Computed values

## a-InGaZnO (In:Ga:Zn = 3:2:1), O atom (bonded to 3 In; 2.97 Å from the defect) at an O vacancy (charge 0; the missing O was bonded to 1 In, 1 Ga and 1 Zn; nearest metals Zn at 1.5 Å, Ga at 1.7 Å, In at 2.5 Å, In at 3.1 Å and Ga at 3.4 Å)
DFT-r2SCAN results
remark: such values missed their lab check; a learned potential made the glass
¹⁷O quadrupolar coupling constant C_Q: 5.61 MHz
electric-field-gradient (EFG) asymmetry η: 0.63